Relaxed structures from a DFT study of these cases:
- a C dangling bond (backed by three Si) with added OH near the interface of Al2O3 on 4H-SiC(0001)
- a C dangling bond (backed by three Si) near the interface of Al2O3 on 4H-SiC(0001)

They can include metastable forms and reference structures, such as a clean host or a free molecule. Learned potentials proposed many of the starting structures, and made any amorphous part.

A periodic cell (Al50C75H4O82Si75), relaxed in r2SCAN:
286
Lattice="11.0974 0 0 -0.4268 11.0892 0 0.2194 0.2714 24.2736" pbc="T T T"
C 8.169 0.781 0.118
C 10.313 3.084 0.208
C 7.315 3.742 0.174
C 4.272 4.432 0.174
C 6.483 6.64 0.22
C 0.422 8.202 0.205
C 5.574 9.614 0.186
C 0.047 0.038 0.261
C 5.167 1.507 0.315
C 3.415 7.512 0.301
C 8.651 8.885 0.27
C 2.582 10.474 0.303
C 2.209 2.331 0.373
C 1.285 5.232 0.379
C 9.468 5.932 0.552
Si 6.475 0.253 0.805
Si 0.446 1.822 0.823
Si 8.6 2.514 0.778
Si 5.604 3.263 0.828
Si 4.73 6.18 0.767
Si 6.875 8.382 0.807
Si 7.702 5.426 0.937
Si 1.688 7.007 0.877
Si 3.914 9.201 0.918
Si 0.872 9.88 0.905
Si 8.985 10.661 0.851
Si 3.485 1.068 0.992
Si 2.63 4.049 1.005
Si 9.908 7.7 1.01
Si 10.731 4.69 1.126
C 6.462 0.282 2.727
C 0.483 1.772 2.745
C 8.592 2.508 2.719
C 5.601 3.257 2.743
C 4.728 6.211 2.711
C 6.893 8.419 2.725
C 3.468 1.046 2.834
C 7.721 5.451 2.813
C 1.74 6.953 2.786
C 3.884 9.192 2.79
C 0.909 9.905 2.789
C 9.012 10.645 2.752
C 2.615 4.007 2.852
C 10.731 4.707 2.937
C 9.873 7.685 2.86
Si 1.749 0.541 3.416
Si 9.862 1.284 3.384
Si 6.887 2.015 3.364
Si 3.912 2.776 3.437
Si 8.992 4.212 3.446
Si 6.005 4.979 3.4
Si 3.038 5.743 3.421
Si 8.149 7.188 3.42
Si 5.175 7.932 3.37
Si 2.182 8.675 3.424
Si 10.291 9.424 3.428
Si 7.306 10.145 3.381
Si 4.338 10.898 3.421
Si 0.916 3.473 3.473
Si 0.059 6.459 3.481
C 1.754 0.541 5.307
C 9.866 1.286 5.29
C 6.878 2.017 5.276
C 3.901 2.764 5.32
C 0.913 3.483 5.346
C 9 4.229 5.329
C 6.012 4.982 5.297
C 3.038 5.727 5.315
C 8.152 7.195 5.31
C 5.17 7.933 5.279
C 2.184 8.673 5.314
C 10.293 9.424 5.312
C 7.304 10.148 5.282
C 4.322 10.893 5.306
C 0.053 6.457 5.351
Si 6.455 0.292 5.918
Si 3.465 1.035 5.93
Si 0.476 1.763 5.945
Si 8.575 2.506 5.931
Si 5.609 3.255 5.927
Si 2.62 3.995 5.946
Si 7.722 5.471 5.934
Si 4.744 6.216 5.934
Si 9.861 7.696 5.939
Si 6.872 8.428 5.926
Si 3.894 9.166 5.931
Si 0.905 9.905 5.938
Si 9.007 10.651 5.922
Si 10.718 4.723 5.952
Si 1.761 6.95 5.956
C 6.444 0.289 7.804
C 3.462 1.036 7.813
C 0.478 1.764 7.826
C 8.57 2.508 7.819
C 5.61 3.26 7.813
C 2.616 3.993 7.829
C 10.717 4.725 7.832
C 7.733 5.478 7.814
C 4.746 6.216 7.823
C 1.76 6.942 7.837
C 9.862 7.699 7.813
C 6.868 8.428 7.814
C 3.888 9.167 7.825
C 0.907 9.897 7.821
C 9.004 10.652 7.808
Si 8.138 0.781 8.445
Si 5.175 1.532 8.431
Si 10.282 2.991 8.443
Si 4.327 4.488 8.45
Si 8.574 8.925 8.446
Si 10.72 11.124 8.443
Si 2.19 2.267 8.453
Si 7.311 3.768 8.462
Si 1.33 5.215 8.465
Si 9.438 5.977 8.45
Si 6.457 6.701 8.465
Si 3.465 7.442 8.465
Si 0.472 8.169 8.457
Si 5.594 9.656 8.467
Si 2.609 10.405 8.458
C 8.115 0.776 10.34
C 5.172 1.546 10.303
C 10.268 2.979 10.323
C 4.325 4.482 10.345
C 9.454 5.994 10.32
C 0.479 8.157 10.349
C 8.569 8.932 10.322
C 10.723 11.111 10.325
C 2.194 2.274 10.363
C 7.318 3.79 10.377
C 1.327 5.199 10.367
C 6.463 6.696 10.351
C 3.453 7.437 10.363
C 5.582 9.65 10.373
C 2.606 10.417 10.362
Si 0.471 1.756 10.911
Si 8.551 2.497 10.902
Si 5.616 3.261 10.932
Si 10.69 4.721 10.944
Si 8.992 10.651 10.915
Si 6.401 0.291 10.986
Si 3.484 1.059 10.964
Si 2.62 3.997 10.955
Si 7.785 5.533 11.039
Si 4.76 6.213 10.959
Si 1.747 6.914 10.972
Si 9.854 7.716 10.964
Si 6.87 8.417 11.004
Si 3.874 9.159 10.967
Si 0.902 9.877 10.954
H 0.497 1.712 12.387
O 10.591 4.658 12.527
H 4.728 6.185 12.451
O 9.064 10.737 12.549
O 6.177 0.352 12.617
O 3.624 1.151 12.641
O 8.431 2.441 12.565
O 5.598 3.191 12.604
O 2.763 4.014 12.636
O 1.82 6.868 12.635
O 9.743 7.895 12.617
O 6.906 8.281 12.602
O 3.753 9.252 12.618
O 0.877 9.681 12.598
O 8.01 5.69 12.671
Al 4.243 10.828 13.48
Al 3.995 2.901 13.572
Al 9.345 4.121 13.648
Al 8.118 7.431 13.556
Al 1.99 8.488 13.679
Al 10.163 9.447 13.685
Al 9.557 1.059 13.754
Al 6.893 2.362 13.753
Al 2.536 5.429 13.933
O 10.312 2.636 14.148
O 10.486 11.139 14.399
O 7.951 1.036 14.608
O 5.123 1.948 14.645
O 7.724 3.773 14.587
O 8.69 8.926 14.607
O 2.698 10.156 14.59
O 3.918 4.399 14.735
O 2.861 7.092 14.729
O 0.45 8.755 14.767
O 2.037 1.714 14.875
Al 1.095 11.089 14.872
O 1.248 4.568 14.964
O 9.75 5.262 15.017
Al 0.695 2.822 15.063
O 5.15 10.446 15.122
O 7.608 6.833 15.224
Al 7.935 5.149 15.7
Al 6.663 11.193 15.776
Al 0.11 5.509 15.973
Al 3.807 9.623 16.049
Al 8.125 8.408 16.202
Al 4.715 1.407 16.261
Al 4.419 4.41 16.423
Al 2.817 7.175 16.487
O 10.957 2.396 16.645
O 0.952 6.901 16.63
Al 0.357 8.628 16.587
O 0.571 10.695 16.611
O 6.21 4.396 16.762
O 4.505 8.021 16.816
O 2.282 8.895 16.82
O 6.379 1.395 16.896
O 7.363 10.037 16.891
O 3.457 11.131 17.001
O 9.684 8.462 17.14
O 4.018 2.794 17.152
O 8.887 5.069 17.276
O 3.233 5.548 17.266
Al 0.227 0.953 17.583
O 0.328 4.716 17.631
Al 6.837 2.962 17.689
O 7.264 7.474 17.671
Al 10.029 3.578 17.754
Al 1.916 10.445 17.838
O 8.516 2.644 18.095
Al 5.609 7.796 18.183
Al 8.612 6.495 18.289
O 1.841 1.079 18.401
Al 1.855 5.191 18.412
Al 3.242 2.134 18.6
O 0.559 9.087 18.626
O 9.641 11.245 18.561
Al 7.128 10.32 18.675
O 5.549 9.486 18.888
Al 9.884 9.046 18.965
O 10.624 2.634 19.247
O 2.341 3.574 19.223
O 6.127 3.45 19.349
O 2.737 9.936 19.284
Al 9.134 1.487 19.412
O 9.817 7.198 19.371
O 7.359 0.813 19.549
O 4.568 1.182 19.48
O 5.31 6.484 19.489
O 8.181 9.283 19.591
O 8.036 5.549 19.661
O 1.694 6.464 19.665
Al 4.31 10.471 19.664
Al 1.762 8.446 19.843
Al 6.407 5.12 19.909
Al 0.966 2.917 20.172
Al 5.896 2.038 20.446
O 3.307 8.114 20.693
Al 9.353 6.227 20.822
Al 4.416 6.902 21.047
O 10.164 9.699 20.965
O 1.477 1.428 21.095
O 9.606 1.169 21.217
O 0.639 4.284 21.2
Al 11.148 0.28 21.447
Al 1.536 5.864 21.435
Al 8.48 9.145 21.394
O 4.5 10.327 21.433
O 1.363 9.285 21.479
O 4.412 2.572 21.587
O 3.438 5.476 21.584
O 8.234 7.355 21.619
O 9.18 4.475 21.695
O -0.02 6.992 21.681
O 7.15 2.285 21.797
O 6.411 5.132 21.753
O 5.708 7.868 21.869
O 7.251 10.339 21.956
Al 3.001 1.463 22.123
Al 3.011 9.364 22.066
Al 8.238 0.92 22.377
Al 7.637 3.92 22.446
Al -0.018 8.787 22.52
Al 5.735 9.587 22.494
Al 3.937 4.082 22.612
Al 6.879 6.76 22.558
Al 10.712 4.347 22.739
H 10.47 6.608 22.889
O 9.283 9.037 23.122
O 2.762 10.996 23.057
O -0.091 11.085 23.111
O 2.625 2.826 23.18
O 1.283 5.274 23.216
O 3.5 8.08 23.158
O 9.841 5.968 23.4
H 5.357 1.763 23.494

A periodic cell (Al50C75H4O82Si75), relaxed in r2SCAN:
286
Lattice="11.0974 0 0 -0.4268 11.0892 0 0.2194 0.2714 24.2736" pbc="T T T"
C 8.202 0.844 0.125
C 10.343 3.196 0.183
C 7.342 3.806 0.156
C 4.325 4.52 0.182
C 6.506 6.723 0.203
C 0.478 8.296 0.193
C 5.616 9.701 0.238
C 0.057 0.178 0.289
C 5.206 1.592 0.338
C 1.333 5.329 0.349
C 3.492 7.635 0.346
C 8.702 8.959 0.275
C 2.634 10.583 0.349
C 2.25 2.429 0.375
C 9.521 6.043 0.485
Si 6.517 0.332 0.823
Si 0.48 1.936 0.841
Si 8.641 2.583 0.761
Si 5.641 3.342 0.847
Si 4.771 6.268 0.787
Si 6.913 8.474 0.81
Si 7.747 5.501 0.888
Si 1.744 7.105 0.85
Si 0.901 9.997 0.874
Si 9.022 10.747 0.876
Si 3.522 1.171 1.019
Si 2.671 4.143 0.995
Si 9.966 7.795 1.014
Si 3.96 9.314 0.975
Si 10.774 4.787 1.095
C 6.496 0.367 2.745
C 8.629 2.588 2.708
C 4.766 6.296 2.719
C 6.931 8.494 2.73
C 0.517 1.875 2.757
C 5.639 3.341 2.753
C 2.65 4.099 2.847
C 7.769 5.534 2.775
C 1.787 7.045 2.768
C 3.922 9.292 2.834
C 0.936 10.001 2.774
C 9.037 10.72 2.77
C 3.503 1.143 2.856
C 10.763 4.805 2.908
C 9.918 7.771 2.858
Si 1.781 0.632 3.417
Si 9.896 1.365 3.382
Si 6.925 2.095 3.368
Si 3.945 2.867 3.445
Si 9.03 4.293 3.427
Si 6.049 5.064 3.393
Si 3.075 5.83 3.421
Si 8.19 7.267 3.411
Si 5.21 8.019 3.382
Si 2.213 8.769 3.423
Si 10.327 9.511 3.429
Si 7.336 10.223 3.392
Si 4.373 10.992 3.444
Si 0.95 3.568 3.469
Si 0.103 6.547 3.47
C 1.784 0.615 5.308
C 9.896 1.359 5.288
C 6.911 2.093 5.277
C 3.931 2.844 5.326
C 0.943 3.563 5.341
C 9.035 4.303 5.314
C 6.049 5.059 5.291
C 3.07 5.805 5.314
C 0.09 6.531 5.343
C 8.187 7.265 5.302
C 5.203 8.007 5.287
C 2.211 8.749 5.316
C 10.326 9.496 5.313
C 7.334 10.219 5.29
C 4.354 10.974 5.323
Si 6.488 0.367 5.922
Si 3.493 1.11 5.934
Si 0.505 1.837 5.94
Si 8.608 2.58 5.925
Si 5.642 3.331 5.925
Si 2.649 4.073 5.947
Si 10.749 4.798 5.945
Si 7.757 5.542 5.928
Si 4.776 6.289 5.934
Si 9.895 7.765 5.934
Si 6.905 8.497 5.926
Si 3.924 9.241 5.935
Si 0.934 9.978 5.94
Si 9.039 10.722 5.922
Si 1.794 7.026 5.958
C 6.477 0.356 7.802
C 3.488 1.097 7.816
C 0.506 1.825 7.821
C 8.601 2.572 7.813
C 5.637 3.325 7.812
C 2.643 4.058 7.83
C 10.745 4.787 7.826
C 7.761 5.538 7.809
C 4.771 6.278 7.822
C 1.788 7.006 7.842
C 9.89 7.756 7.808
C 6.898 8.489 7.809
C 3.918 9.232 7.83
C 0.933 9.959 7.822
C 9.036 10.712 7.807
Si 8.172 0.842 8.436
Si 5.201 1.593 8.426
Si 2.215 2.328 8.448
Si 10.312 3.051 8.434
Si 9.465 6.034 8.448
Si 8.603 8.981 8.44
Si -0.347 11.182 8.448
Si 7.337 3.825 8.457
Si 4.353 4.551 8.451
Si 1.354 5.277 8.466
Si 6.482 6.762 8.457
Si 3.494 7.508 8.474
Si 0.496 8.232 8.458
Si 5.629 9.723 8.461
Si 2.631 10.462 8.463
C 8.153 0.826 10.328
C 5.194 1.594 10.297
C 10.297 3.024 10.309
C 4.348 4.535 10.349
C 9.473 6.032 10.321
C 6.481 6.748 10.335
C 0.492 8.207 10.347
C 8.593 8.975 10.315
C 10.75 11.156 10.339
C 2.217 2.323 10.351
C 7.34 3.829 10.373
C 1.345 5.249 10.371
C 3.481 7.503 10.377
C 5.625 9.719 10.361
C 2.621 10.461 10.368
Si 3.498 1.1 10.945
Si 0.498 1.805 10.912
Si 8.587 2.54 10.889
Si 5.637 3.306 10.93
Si 2.64 4.043 10.944
Si 9.018 10.687 10.909
Si 6.444 0.359 10.969
Si 10.705 4.756 10.952
Si 7.792 5.573 11.022
Si 4.783 6.27 10.964
Si 1.765 6.971 10.964
Si 9.867 7.751 10.958
Si 6.891 8.465 10.995
Si 3.924 9.236 10.975
Si 0.922 9.911 10.986
H 0.535 1.768 12.387
O 10.569 4.625 12.531
H 4.764 6.232 12.454
O 9.065 10.721 12.548
O 6.263 0.5 12.623
O 3.631 1.183 12.622
O 8.473 2.448 12.554
O 5.618 3.195 12.605
O 2.779 4.012 12.627
O 7.962 5.714 12.65
O 1.784 6.906 12.616
O 9.723 7.887 12.613
O 6.911 8.314 12.592
O 3.913 9.394 12.6
O 0.87 9.673 12.633
Al 4.038 2.869 13.531
Al 8.074 7.381 13.536
Al 4.311 10.921 13.488
Al 9.358 3.984 13.642
Al 6.905 2.24 13.681
Al 1.864 8.383 13.742
Al 10.094 9.382 13.7
Al 9.558 0.971 13.798
Al 2.522 5.297 13.981
O 10.332 2.531 14.171
O 10.433 11.029 14.465
O 7.951 0.96 14.625
O 5.057 1.796 14.61
O 7.708 3.672 14.563
O 8.627 8.869 14.625
O 2.632 9.985 14.609
O 3.918 4.28 14.736
O 2.785 6.955 14.733
O 0.35 8.636 14.788
Al 1.045 10.915 14.914
O 1.996 1.521 14.972
O 1.237 4.414 14.985
O 9.732 5.143 14.997
Al 0.694 2.664 15.127
O 5.108 10.414 15.145
O 7.595 6.736 15.203
Al 7.942 5.046 15.666
Al 6.65 11.126 15.799
Al 0.074 5.36 15.973
Al 3.748 9.504 16.021
Al 8.045 8.311 16.192
Al 4.66 1.247 16.252
Al 4.403 4.252 16.424
Al 2.771 7.042 16.492
O 0.898 6.756 16.617
Al 0.284 8.463 16.622
O 10.923 2.232 16.69
O 4.459 7.918 16.743
O 0.502 10.484 16.652
O 6.177 4.271 16.767
O 2.221 8.738 16.827
O 6.33 1.302 16.897
O 7.334 9.95 16.907
O 3.951 2.638 17.141
O 3.418 10.967 17.05
O 3.223 5.4 17.209
O 9.579 8.179 17.201
O 8.89 4.979 17.264
Al 0.192 0.763 17.589
O 0.32 4.561 17.612
O 7.175 7.392 17.62
Al 6.811 2.853 17.695
Al 10.008 3.448 17.779
Al 1.869 10.223 17.892
O 8.486 2.531 18.119
Al 5.538 7.723 18.119
Al 8.61 6.485 18.17
O 1.793 0.862 18.432
Al 1.872 5.007 18.354
O 9.574 11.096 18.545
Al 3.166 1.97 18.598
O 0.471 8.897 18.657
Al 7.073 10.207 18.7
O 5.477 9.387 18.863
Al 9.821 8.934 19.081
O 2.299 3.43 19.208
O 10.575 2.573 19.312
O 6.053 3.334 19.333
O 2.698 9.627 19.319
Al 9.13 1.351 19.444
O 5.148 6.449 19.429
O 4.491 1.071 19.511
O 7.793 5.516 19.507
O 1.869 6.308 19.533
O 9.747 7.01 19.45
O 7.303 0.706 19.558
O 8.086 9.128 19.632
Al 4.219 10.363 19.633
Al 6.198 5.026 19.852
Al 1.549 8.146 19.937
Al 0.915 2.901 20.235
Al 5.901 1.913 20.442
Al 8.997 6.004 20.674
O 10.117 9.516 20.925
Al 4.305 6.938 20.962
O 1.537 1.462 21.118
O 2.965 7.992 21.054
O 9.646 0.939 21.159
O 0.625 4.36 21.173
Al 1.673 5.883 21.396
O 0.556 7.327 21.405
Al 8.438 9.092 21.445
O 4.437 10.241 21.39
Al -0.174 11.173 21.496
O 4.487 2.565 21.6
O 3.514 5.438 21.566
O 9.131 4.53 21.729
O 6.357 5.04 21.722
O 8.233 7.219 21.733
O 1.215 9.843 21.692
O 7.215 2.209 21.769
O 5.653 7.796 21.773
O 7.188 10.24 22.022
Al 3.035 1.546 22.134
Al 2.896 9.518 22.119
Al 8.322 0.82 22.382
Al 7.603 3.841 22.445
Al 0.046 8.655 22.504
Al 4.059 4.098 22.619
Al 6.737 6.683 22.555
Al 5.592 9.507 22.57
Al 10.759 4.498 22.72
H 9.29 6.726 22.833
O 9.337 9.048 23.122
O 2.88 11.152 23.125
O 11.15 0.435 23.16
O 2.69 2.924 23.184
O 1.317 5.365 23.186
O 10.026 6.258 23.3
O 3.782 8.505 23.277
H 5.392 1.829 23.52

A periodic cell (Al50C75H4O82Si75, charge +2), relaxed in r2SCAN:
286
Lattice="11.0974 0 0 -0.4268 11.0892 0 0.2194 0.2714 24.2736" pbc="T T T"
C 8.187 0.803 0.107
C 7.33 3.771 0.147
C 0.063 0.063 0.231
C 10.329 3.126 0.168
C 4.302 4.492 0.179
C 6.504 6.687 0.204
C 0.488 8.301 0.211
C 5.607 9.67 0.232
C 5.196 1.563 0.328
C 1.304 5.304 0.332
C 3.486 7.611 0.344
C 8.67 8.911 0.262
C 2.616 10.564 0.344
C 2.229 2.403 0.354
C 9.547 5.998 0.371
Si 6.508 0.293 0.823
Si 0.469 1.857 0.788
Si 8.62 2.534 0.757
Si 5.635 3.307 0.848
Si 4.772 6.232 0.791
Si 6.899 8.427 0.818
Si 7.752 5.455 0.876
Si 1.747 7.09 0.866
Si 0.921 9.957 0.939
Si 9.009 10.694 0.851
Si 3.523 1.141 1.018
Si 2.68 4.091 1.017
Si 9.969 7.742 0.974
Si 3.958 9.288 0.978
Si 10.76 4.702 1.089
C 6.488 0.334 2.739
C 0.504 1.813 2.717
C 8.618 2.548 2.698
C 5.629 3.308 2.748
C 4.757 6.263 2.717
C 6.919 8.459 2.729
C 9.036 10.682 2.745
C 3.494 1.109 2.85
C 2.635 4.062 2.848
C 7.767 5.498 2.76
C 1.779 7.008 2.771
C 9.909 7.723 2.827
C 3.913 9.26 2.833
C 0.937 9.962 2.804
C 10.751 4.759 2.894
Si 1.775 0.595 3.427
Si 9.886 1.321 3.374
Si 6.917 2.057 3.371
Si 9.017 4.251 3.428
Si 6.045 5.03 3.391
Si 3.069 5.796 3.43
Si 8.184 7.229 3.404
Si 5.205 7.984 3.388
Si 2.213 8.73 3.44
Si 10.317 9.463 3.424
Si 7.331 10.186 3.386
Si 4.369 10.958 3.449
Si 3.943 2.828 3.453
Si 0.936 3.513 3.457
Si 0.092 6.505 3.462
C 1.775 0.586 5.309
C 9.888 1.325 5.278
C 6.902 2.06 5.275
C 3.923 2.812 5.324
C 0.932 3.524 5.327
C 9.024 4.269 5.309
C 6.043 5.027 5.284
C 3.061 5.771 5.314
C 0.079 6.495 5.332
C 8.179 7.232 5.294
C 5.193 7.976 5.287
C 2.205 8.714 5.321
C 10.314 9.46 5.305
C 7.326 10.188 5.282
C 4.345 10.944 5.323
Si 6.48 0.335 5.928
Si 3.484 1.08 5.942
Si 0.493 1.805 5.944
Si 8.599 2.547 5.928
Si 5.635 3.301 5.93
Si 2.637 4.04 5.949
Si 10.738 4.764 5.944
Si 7.749 5.513 5.929
Si 4.768 6.258 5.937
Si 9.884 7.732 5.933
Si 6.898 8.466 5.926
Si 3.916 9.21 5.942
Si 0.922 9.946 5.942
Si 9.028 10.689 5.922
Si 1.781 6.992 5.961
C 6.467 0.325 7.806
C 3.48 1.071 7.817
C 0.496 1.798 7.821
C 8.591 2.542 7.812
C 5.629 3.295 7.811
C 2.632 4.027 7.827
C 10.736 4.757 7.822
C 7.753 5.51 7.807
C 4.765 6.247 7.819
C 1.777 6.974 7.837
C 9.882 7.728 7.805
C 6.89 8.461 7.809
C 3.909 9.202 7.83
C 0.925 9.931 7.819
C 9.026 10.685 7.804
Si 8.159 0.815 8.448
Si 5.192 1.566 8.436
Si 10.299 3.025 8.443
Si 8.593 8.957 8.445
Si 2.204 2.301 8.458
Si 7.328 3.801 8.465
Si 4.342 4.522 8.455
Si 1.343 5.248 8.47
Si 9.455 6.009 8.451
Si 6.473 6.736 8.464
Si 3.481 7.477 8.472
Si 0.487 8.205 8.46
Si 5.616 9.693 8.471
Si 2.623 10.438 8.467
Si 10.738 11.158 8.45
C 8.136 0.802 10.339
C 5.186 1.57 10.303
C 10.285 3.001 10.315
C 4.339 4.509 10.347
C 9.466 6.014 10.319
C 6.474 6.724 10.341
C 0.489 8.183 10.344
C 8.585 8.956 10.317
C 10.74 11.136 10.332
C 2.208 2.298 10.359
C 7.332 3.811 10.376
C 1.336 5.222 10.368
C 3.469 7.466 10.365
C 5.606 9.684 10.37
C 2.618 10.44 10.366
Si 0.489 1.781 10.921
Si 8.574 2.518 10.908
Si 5.631 3.282 10.939
Si 9.011 10.668 10.92
Si 6.425 0.323 10.991
Si 3.495 1.079 10.966
Si 2.633 4.019 10.956
Si 10.699 4.734 10.955
Si 7.792 5.553 11.038
Si 4.777 6.239 10.967
Si 1.758 6.938 10.97
Si 9.867 7.732 10.966
Si 6.889 8.441 11.007
Si 3.901 9.189 10.974
Si 0.918 9.892 10.974
H 0.515 1.744 12.396
O 10.569 4.628 12.532
H 4.752 6.211 12.456
O 6.21 0.421 12.628
O 3.626 1.163 12.64
O 8.457 2.448 12.569
O 5.609 3.192 12.608
O 2.772 4.012 12.632
O 1.801 6.88 12.623
O 9.737 7.89 12.614
O 6.918 8.304 12.602
O 3.821 9.3 12.611
O 0.881 9.673 12.613
O 9.066 10.726 12.554
O 7.98 5.709 12.661
Al 4.263 10.854 13.491
Al 4.021 2.889 13.561
Al 8.099 7.4 13.554
Al 6.889 2.294 13.736
Al 9.35 4.031 13.659
Al 1.94 8.433 13.703
Al 10.135 9.409 13.694
Al 9.558 1.007 13.794
Al 2.521 5.36 13.959
O 10.323 2.573 14.19
O 10.464 11.075 14.437
O 7.947 0.993 14.622
O 5.096 1.885 14.642
O 7.71 3.716 14.584
O 8.682 8.882 14.633
O 2.672 10.082 14.594
O 3.907 4.338 14.741
O 2.823 7.022 14.724
O 0.406 8.687 14.77
Al 1.07 10.996 14.904
O 2.018 1.607 14.957
O 1.236 4.484 14.977
O 9.729 5.205 15.002
Al 0.697 2.734 15.126
O 5.127 10.429 15.136
O 7.591 6.784 15.217
Al 7.934 5.099 15.681
Al 6.653 11.156 15.796
Al 0.081 5.43 15.963
Al 3.775 9.56 16.028
Al 8.085 8.348 16.204
Al 4.672 1.324 16.261
Al 4.391 4.326 16.431
Al 2.793 7.107 16.48
O 0.924 6.816 16.627
Al 0.317 8.528 16.587
O 0.527 10.564 16.645
O 10.952 2.3 16.711
O 6.17 4.334 16.778
O 4.474 7.98 16.767
O 2.231 8.808 16.797
O 6.34 1.337 16.91
O 7.376 9.998 16.9
O 3.436 11.035 17.038
O 3.958 2.707 17.159
O 3.218 5.48 17.245
O 9.63 8.246 17.221
O 8.883 5.022 17.27
Al 0.212 0.826 17.599
O 0.304 4.638 17.612
O 7.215 7.432 17.643
Al 6.808 2.905 17.682
Al 10.003 3.516 17.775
Al 1.909 10.3 17.863
O 8.48 2.592 18.113
Al 5.573 7.774 18.125
Al 8.616 6.493 18.219
Al 1.827 5.136 18.364
O 1.818 0.911 18.468
Al 3.166 2.055 18.607
O 9.602 11.221 18.606
O 0.5 9.014 18.679
Al 7.137 10.267 18.688
O 5.551 9.437 18.874
Al 9.852 8.909 19.066
O 2.285 3.522 19.215
O 2.829 9.602 19.221
O 10.548 2.682 19.346
O 6.044 3.368 19.333
Al 9.114 1.462 19.45
O 5.157 6.484 19.431
O 4.486 1.1 19.516
O 7.814 5.532 19.537
O 9.771 7.035 19.498
O 7.322 0.756 19.579
O 1.722 6.435 19.581
O 8.144 9.18 19.612
Al 4.289 10.406 19.621
Al 6.212 5.058 19.841
Al 1.657 8.381 19.9
Al 0.903 3.011 20.23
Al 5.881 1.949 20.427
Al 8.992 6.034 20.748
Al 4.311 6.912 20.968
O 10.102 9.62 20.975
O 1.448 1.534 21.147
O 2.897 7.887 21.113
O 9.612 1.069 21.23
O 0.611 4.449 21.2
Al 1.683 5.982 21.402
Al 8.421 9.075 21.429
O 1.311 9.724 21.398
O 4.415 10.21 21.389
Al 10.807 11.309 21.364
O 4.441 2.554 21.595
O 3.49 5.419 21.552
O 9.085 4.449 21.675
O 6.327 5.05 21.726
O 8.154 7.273 21.663
O 7.135 2.208 21.793
O 0.387 7.309 21.782
O 5.607 7.788 21.811
O 7.165 10.24 21.994
Al 2.995 1.524 22.118
Al 2.901 9.477 22.117
Al 8.223 0.826 22.359
Al 7.563 3.843 22.426
Al 6.757 6.699 22.546
H 10.887 6.845 22.474
Al 4.043 4.085 22.598
Al 0.01 9.025 22.569
Al 5.591 9.495 22.558
Al 10.673 4.426 22.699
O 9.272 9.012 23.135
O -0.119 11.019 23.092
O 2.789 11.099 23.114
O 2.672 2.901 23.188
O 1.344 5.336 23.234
O 10.001 6.06 23.273
O 3.758 8.491 23.298
H 5.381 1.802 23.509
